Computed values

| Compound | Symmetry | Functional | Volume [Å³ per atom] |
|---|---|---|---|
| PdHf7Ge16O48 | P2, No. 3 | r²SCAN | 14 |
| ordered ReGa0.5Al0.5Si | Pmma, No. 51 | r²SCAN | 14 |